DFT results

NH2 adsorbed on Mo(110) precovered with 1.1 PhMe per nm², slab cell with a surface area of 1.75 nm² / r2SCAN+rVV10//rev-vdW-DF2 (remark: the same calculation in rev-vdW-DF2 missed its lab check on clean surfaces) / ΔE_form (ref. NH3(g) and H2(g)): -1.21 eV
Al(CH3)Cl* on Al/Ru-terminated RuAl(110) / r2SCAN+rVV10//rev-vdW-DF2 (remark: the same calculation in rev-vdW-DF2 missed its lab check; the slab's lower magnetic state isn't used) / energy of formation from Al(s), CH4(g), HCl(g) and H2(g): -2.44 eV
SiH2OC(CH3)(CHC(CH3)(O))/Ru(10-11) / rev-vdW-DF2 (remark: this method missed its lab check; some starts fell apart, so it may be short-lived) / formation energy relative to CH4(g), H2O(g), SiH4(g) and H2(g): 1.46 eV
cyclo[CCH2CH2CHCHCH2CH2CH] coadsorbed with 3.7 preadsorbed N atoms per nm² on Ir(111), slab cell with a surface area of 1.61 nm² / optB88-vdW//rev-vdW-DF2 (remark: the same calculation in rev-vdW-DF2 missed its lab check on clean surfaces) / ΔE_form (ref. CH4(g) and H2(g)): 6.52 eV